diffusion of the pair of substitutional Sn and a vacancy on Si sites along the (211) twin boundary in C11b MoSi2 by RPBE (remark: not checked against measurements; may be too low, as the bulk's cell is small) -> energy of the defect at the boundary minus that of the same defect in bulk MoSi2 -2.07 eV